CHGNet 0.3.0 (machine-learned potential) run on orthorhombic TiVO₄ (Imm2) finished: volume = 12 Å³ per atom